Calculated properties

Task: estimate the HSE06 on r²SCAN geometries result for an In atom (bonded to 6 O at 2.17 to 2.42 Å) in amorphous InZnO_x (In/Zn = 2/1) (defect-free, quenched sample 7) (remark: such values missed their lab check, which had only other elements; a learned potential made the glass).
Answer: ¹¹⁵In nuclear quadrupole coupling constant (C_Q) -164 MHz

Q: What does HSE give for the (Si_Hf–N_i) defect complex in baddeleyite-type hafnium dioxide (charge +2, spin 1/2, about C1 symmetry, nucleus: Hf with 7 O at 2.01 to 2.31 Å, 3.18 Å from the atom with the most spin)?
A: The net spin within the atom's Voronoi cell is 0.012 electrons, the PAW-sphere s spin population of the atom is 0.001 electrons, the PAW-sphere p spin population of the atom is 0.002 electrons and the d-projected spin magnetization within the atom's PAW sphere is 0.008 electrons.

Q: What does r²SCAN+rVV10//rev-vdW-DF2 give for SiHCl3/Mo3Si(110) (Si termination, N(CH3)2 precoverage 3.7 nm⁻²) (1.35 nm² cell) (remark: the same calculation in rev-vdW-DF2 missed its lab check on clean surfaces; the search may have missed a lower arrangement of the layer)?
A: The energy of adsorption (negative = exothermic) is -0.38 eV.

Task: estimate the RPBE result for lattice diffusion of P in fcc Ir (remark: the same calculation in r2SCAN missed its lab check).
Answer: sum of migration energy and any defect formation energy 2.06 eV

Task: estimate the HSE result for O vacancy in the vicinity of the a-SiO2/a-La2O3 interface (5.8 Å into the amorphous SiO2 from interface 2, at a site bonded to 2 Si) (remark: one site in one model; a metastable level; this method missed its lab check).
Answer: Fermi level above the amorphous La2O3 VBM at which charge states +1 and 0 have equal formation energy 1.31 eV, thermodynamic transition level (+1/0), energy below the conduction band minimum of amorphous La2O3 3.42 eV, Fermi level above the amorphous SiO2 VBM at which charge states +1 and 0 have equal formation energy 3.52 eV and thermodynamic transition level (+1/0), energy below the conduction band minimum of amorphous SiO2 3.95 eV

Task: estimate the HSE06-D3(BJ) on r²SCAN+rVV10 geometries result for one Se atom on free-standing graphene with a single C vacancy whose 3 rim atoms are replaced by N (remark: barely checked against measurements).
Answer: binding energy at the most stable site (relative to the free atom, positive if bound) 1.60 eV

Q: What does GGA-PBEsol give for silicon atoms randomly occupying lutetium lattice sites in LuSi (lutetium monosilicide) [Cmcm] (6.2 per 100 lattice sites, or 12% of the Lu sites) (remark: many defects may have changed form on relaxing)?
A: The density is 7.89 g/cm³ and the (V − V_perfect)/V_perfect at equal number of lattice sites (uncertainty ≥ 0.5 pp) is -0.9 %.

Q: What does RPBE on r²SCAN+rVV10 geometries give for an orthorhombic (Pca2_1) ZrO2(001) ferroelectric capacitor with Ti-terminated TiN(111) electrodes at zero bias (8 cation planes thick, rock-salt TiN strained to fit the film, abrupt single-domain model, polarization counted from cubic fluorite, with 1/2 H added for each outermost cation at its top interface, polarized toward the top interface) (remark: not checked against measurements; a band edge is near the Fermi level in r2SCAN+rVV10, so carriers may spill into the film in the reference capacitor; electrons in the film probably pin an interface's barrier in the reference capacitor)?
A: The change in conduction band offset at the top electrode relative to the stoichiometric interface is 0.33 eV.

Task: estimate the binary-encounter-Bethe (BEB) theory on G0W0 levels//ωB97X-D3(BJ) result for gaseous TeO2Br (name: bromodioxotellurium) (remark: not checked against measurements).
Answer: total electron impact ionisation cross-section at 100 eV 11.0 Å², total electron impact ionisation cross-section at 200 eV 8.79 Å², total electron impact ionisation cross-section at 500 eV 5.19 Å² and total electron impact ionisation cross-section at 1000 eV 3.15 Å²

Task: estimate the GGA-PBEsol result for ZnO, layered hexagonal, buckling suppressed by constraint, In dopant on 12.5% and compensating V_cation on 6.25% of cation sites (stress-free, one quasi-random Zn39In6O48 cell) (remark: not checked against measurements).
Answer: lattice constant a 3.443 Å and lattice constant c 4.545 Å

Task: estimate the r²SCAN molecular dynamics result for one impact of a neutral 25 eV Ar atom on bare MgO(100) slab (incident along the normal, aimed at a point 0.1 Å from the highest Mg atom, on a line that passes 0.10 Å from Mg at the top and 0.09 Å from O 2.1 Å below the top, slab at 0 K, depths below the host's highest atom, negative above it) (remark: one trajectory, not a mean).
Answer: projectile depth in the 61.1 fs snapshot -1.11 Å, projectile depth in the 83.2 fs snapshot -1.70 Å, projectile depth in the 100.2 fs snapshot -2.37 Å, projectile depth in the 115.2 fs snapshot -3.00 Å, projectile depth in the 130.1 fs snapshot -3.63 Å and projectile depth in the 145.1 fs snapshot -4.26 Å

Q: What does r²SCAN give for a Ga atom (bonded to 4 O; 3.70 Å from the defect) at an O vacancy holding one H (charge -1; as H on metal; the missing O was bonded to 3 Ga; nearest metals Ga at 1.6 Å, Ga at 1.7 Å, Ga at 2.2 Å, Zn at 3.3 Å and Ga at 3.5 Å) in amorphous GaZnO_x (Ga/Zn = 2/1) (remark: not checked against measurements; a learned potential made the glass; metals trap two of the electrons; without the cell's charged background, about 0.2 eV higher per unit of positive charge; with the core hole its sign may differ)?
A: The initial-state Ga 1s core-level binding energy shift relative to the Ga average in the defect-free film is 0.13 eV and the initial-state ΔBE(Ga 1s) vs. the same atom without the defect is -0.02 eV.